Task: estimate the transition-state theory on r²SCAN+rVV10 result for the reaction Si-O + H2 → Si-H + H-O of one molecule with one Si-O bond in amorphous ZrSiO4 network (at one 1.64 Å bond picked as typical, with the attacked Si bonded to 4 O, and the leaving O to 2 Si at an angle of 120° to the bond) (remark: not checked against measurements; a learned potential made the glass; other bonds change too; may be several orders of magnitude too high; the search is unsure in glasses with a metal; the highest of 2 saddles; no tunnelling or back reaction).
Answer: log10(k/s⁻¹) at 25 °C, with the molecule already next to the bond -28.6 and log₁₀ k_eff (effective rate per bond in s⁻¹, equilibrium with 1 bar gas, 25 °C) -35.6

Q: What does rev-vdW-DF2 give for atomic C on the TiN(100) surface (1.4 C atoms/nm², most stable site) (remark: run without spin, though it may be magnetic)?
A: The signed vertical distance of C above the clean slab's top atoms is 1.13 Å, the shortest C–N distance is 1.31 Å and the partial charge on C from Bader analysis is -0.05 e.